Q: What does LAK on r²SCAN geometries give for an O atom (bonded to 1 In and 3 Zn; 3.06 Å from the defect) at an O vacancy holding one H (charge +1; as H on metal; the missing O was bonded to 2 In and 2 Zn; nearest metals Zn at 1.8 Å, Zn at 2.3 Å, In at 2.5 Å, In at 2.6 Å and Zn at 2.8 Å) in indium zinc oxide (amorphous, 1 In per 3 Zn) (remark: such values missed their lab check; a learned potential made the glass; the sign means little, as η is near 1)?
A: The ¹⁷O quadrupole coupling constant (C_Q) is 2.03 MHz.

Q: What does HSE06 on r²SCAN geometries give for an O atom (bonded to 2 In and 2 Zn; 3.35 Å from the defect) at an O vacancy holding one H (charge -1; as H on metal; the missing O was bonded to 1 In, 1 Ga and 1 Zn; nearest metals Ga at 1.7 Å, Zn at 1.9 Å, Zn at 2.9 Å, In at 3.2 Å and In at 3.6 Å) in amorphous InGaZnO4 of low density (5.24 g/cm³) (remark: such values missed their lab check; a learned potential made the glass; it may ionize in a larger cell; metals trap two of the electrons, and in HSE06 such forms are almost never as stable as charge +1)?
A: The ¹⁷O quadrupole coupling constant (C_Q) is -3.33 MHz.

Task: estimate the HSE06 on r²SCAN geometries result for an O atom (bonded to 3 In; 3.06 Å from the defect) at an O vacancy (charge +2; the missing O was bonded to 3 In; nearest metals In at 2.2 Å, In at 2.2 Å, In at 2.8 Å, In at 3.3 Å and In at 3.6 Å) in indium zinc oxide (amorphous, 2 In per 1 Zn) (remark: such values missed their lab check; a learned potential made the glass; includes a lasting rearrangement of the glass).
Answer: ¹⁷O quadrupole coupling constant (C_Q) 3.61 MHz

Task: estimate the r²SCAN with semicore states result for an O atom (bonded to 2 Ga and 1 Zn at 1.85 to 2.00 Å) in gallium zinc oxide (amorphous, 5 Ga per 1 Zn) (defect-free quenched configuration #1) (remark: such values missed their lab check; a learned potential made the glass).
Answer: ¹⁷O quadrupole coupling constant (C_Q) 5.28 MHz

Q: What does r²SCAN with semicore states give for an O atom (bonded to 4 In at 2.20 to 2.30 Å) in non-crystalline In2O3 (defect-free quenched configuration #3) (remark: such values missed their lab check; a learned potential made the glass)?
A: The ¹⁷O quadrupole coupling constant (C_Q) is 3.48 MHz.

Task: estimate the HSE06 on r²SCAN geometries result for an O atom (bonded to 2 Ga and 2 Zn; 3.13 Å from the defect) at an O vacancy holding one H (charge +1; as H on metal; the missing O was bonded to 2 Ga and 2 Zn; nearest metals Zn at 1.8 Å, Zn at 2.0 Å, Ga at 2.5 Å, Zn at 3.0 Å and Ga at 3.0 Å) in gallium zinc oxide (amorphous, 1 Ga per 1 Zn) (remark: such values missed their lab check; a learned potential made the glass; the sign means little, as η is near 1).
Answer: ¹⁷O quadrupole coupling constant (C_Q) 2.89 MHz

Task: estimate the LAK on r²SCAN geometries result for an O atom (bonded to 4 Ga; 3.69 Å from the defect) at interstitial H (charge -1; as H on metal; nearest metals Ga at 1.5 Å, Ga at 2.9 Å, Ga at 2.9 Å, Ga at 3.0 Å and Ga at 3.3 Å) in non-crystalline Ga2O3 (remark: such values missed their lab check; a learned potential made the glass; usually not the lowest form at this charge).
Answer: ¹⁷O quadrupole coupling constant (C_Q) -4.33 MHz

Task: estimate the HSE06 on r²SCAN geometries result for an O atom (bonded to 3 Zn; 2.76 Å from the defect) at an O vacancy holding two H (charge +2; as one H on metal and a hydroxyl; the missing O was bonded to 1 In, 1 Ga and 1 Zn; nearest metals Ga at 2.1 Å, Zn at 2.5 Å, In at 2.7 Å, Zn at 3.3 Å and Ga at 3.5 Å) in amorphous In-Ga-Zn-O (In:Ga:Zn = 1:3:6) (remark: such values missed their lab check; a learned potential made the glass).
Answer: ¹⁷O quadrupole coupling constant (C_Q) 4.59 MHz

Task: estimate the LAK on r²SCAN geometries result for an O atom (bonded to 3 In at 2.02 to 2.32 Å) in amorphous In-Ga-Zn-O (In:Ga:Zn = 2:2:1) (defect-free quenched configuration #3) (remark: such values missed their lab check; a learned potential made the glass).
Answer: ¹⁷O quadrupole coupling constant (C_Q) 4.14 MHz

Q: What does LAK on r²SCAN geometries give for an O atom (bonded to 3 In; 3.94 Å from the defect) at an O vacancy holding one H (charge -1; as H on metal; the missing O was bonded to 1 In, 1 Ga and 1 Zn; nearest metals In at 2.2 Å, In at 2.6 Å, Ga at 3.3 Å, Zn at 3.6 Å and Ga at 3.8 Å) in amorphous In-Ga-Zn-O (In:Ga:Zn = 2:1:1) (remark: such values missed their lab check; a learned potential made the glass; it may ionize in a larger cell; metals trap two of the electrons, and in HSE06 such forms are almost never as stable as charge +1; includes a lasting rearrangement of the glass)?
A: The ¹⁷O quadrupole coupling constant (C_Q) is 2.61 MHz.

Task: estimate the r²SCAN with semicore states result for an O atom (bonded to 1 In and 3 Zn at 1.97 to 2.21 Å) in amorphous In-Zn oxide (In:Zn = 1:1) (defect-free, quenched sample 3) (remark: such values missed their lab check; a learned potential made the glass).
Answer: ¹⁷O quadrupole coupling constant (C_Q) -1.69 MHz

Q: What does r²SCAN give for an O atom (bonded to 1 In and 2 Ga at 1.86 to 2.14 Å) in amorphous In-Ga oxide (In:Ga = 3:1) (defect-free, quenched sample 3) (remark: such values missed their lab check; a learned potential made the glass)?
A: The ¹⁷O quadrupole coupling constant (C_Q) is 4.89 MHz and the EFG tensor asymmetry is 0.32.